Within AM05, HfTiAl6 (space group P4/mmm) is found to have a V/N of 16.0 Å³ per atom.

Within hybrid DFT (HSE06), AlB2P2As (space group Imm2) is found to have a V/N of 14.9 Å³ per atom.

SbAsN6 (space group R3) (+0.5% strain applied along the [11-20] axis) was studied in DFT (r2SCAN) (remark: doubtful), where its ε_∞ (isotropic average) equals 8.907 and its polarization-averaged long-wavelength refractive index equals 2.985.

Within PET-OMAD-S (machine-learned potential), VMoIr6 (space group Fm-3m) is found to have a ΔE_f of -0.38 eV per atom.